First-principles data

According to r2SCAN+rVV10, wurtzite GaN co-doped with Mg (8.33% of cation sites) and Si (8.33% of cation sites) ((0001) film, +2% biaxial strain, one Ga₄₀Mg₄Si₄N₄₈ SQS) (remark: not checked against measurements) has a low-frequency dielectric constant for E ⊥ c, clamped cell of 10.30 and a static relative permittivity εr along c at constant strain of 10.84.
According to r2SCAN+rVV10, wurtzite GaN co-doped with Ca (4.17% of cation sites) and Sn (4.17% of cation sites) (zero external stress, random alloy modelled by one Ga₄₄Ca₂Sn₂N₄₈ SQS) (remark: not checked against measurements) has a low-frequency dielectric constant for E ⊥ c, clamped cell of 9.87 and a static relative permittivity εr along c at constant strain of 10.99.
At the LDA level, wurtzite AlN with Mg and Zr substituting for 25% and 25% of all cations, respectively, and confined to every second (0001) plane (Al₂₄Mg₁₂Zr₁₂N₄₈ supercell, zero stress) shows a low-frequency dielectric constant for E ⊥ c, clamped cell of 10.94 and a static relative permittivity εr along c at constant strain of 13.51.
According to r2SCAN+rVV10, wurtzite GaN co-doped with Mg (16.7% of cation sites) and Ti (16.7% of cation sites) ((0001) film, +2% biaxial strain, one Ga₃₂Mg₈Ti₈N₄₈ SQS) (remark: not checked against measurements) has a low-frequency dielectric constant for E ⊥ c, clamped cell of 11.35 and a static relative permittivity εr along c at constant strain of 13.26.
At the r2SCAN+rVV10 level, wurtzite GaN co-doped with Sr (25% of cation sites) and Ti (25% of cation sites) (zero external stress, random alloy modelled by one Ga₂₄Sr₁₂Ti₁₂N₄₈ SQS) (remark: not checked against measurements) shows a low-frequency dielectric constant for E ⊥ c, clamped cell of 13.10 and a static relative permittivity εr along c at constant strain of 15.35.
At the LDA level, wurtzite Zn₀.₆₇Mg₀.₃₃O doped with Na on 8.33% of cation sites and charge-compensated by vacancies on 4.17% of the O sites (zero external stress, random alloy modelled by one Zn₂₈Mg₁₆Na₄O₄₆ SQS) (remark: not checked against measurements) shows a low-frequency dielectric constant for E ⊥ c, clamped cell of 7.68 and a static relative permittivity εr along c at constant strain of 8.56.
At the r2SCAN+rVV10 level, wurtzite ZnO doped with Ce (2.08% of cation sites), charge-compensated by cation vacancies (2.08% of cation sites) (zero external stress, random alloy modelled by one Zn₄₆CeO₄₈ SQS) (remark: not checked against measurements) shows a low-frequency dielectric constant for E ⊥ c, clamped cell of 10.73 and a static relative permittivity εr along c at constant strain of 10.29.
At the PBEsol level, cadmium-doped wurtzite ZnS (50% of cation sites) (zero external stress, random alloy modelled by one Zn₂₄Cd₂₄S₄₈ SQS) (remark: not checked against measurements) shows a low-frequency dielectric constant for E ⊥ c, clamped cell of 9.21, a static relative permittivity εr along c at constant strain of 9.78, a high-frequency dielectric constant perpendicular to the c axis of 6.14 and an electronic dielectric constant along [0001] of 6.26.
At the HSE06 level, cobalt-doped wurtzite ZnO (25% of cation sites) (zero external stress, random alloy modelled by one Zn₃₆Co₁₂O₄₈ SQS) (remark: not checked against measurements; an electronic state is unsure) shows a low-frequency dielectric constant for E ⊥ c, clamped cell of 8.08 and a static relative permittivity εr along c at constant strain of 8.84.
At the PBEsol level, wurtzite GaN co-doped with Mg (16.7% of cation sites) and Sn (16.7% of cation sites) (zero external stress, random alloy modelled by one Ga₃₂Mg₈Sn₈N₄₈ SQS) (remark: not checked against measurements) shows a low-frequency dielectric constant for E ⊥ c, clamped cell of 11.06 and a static relative permittivity εr along c at constant strain of 12.37.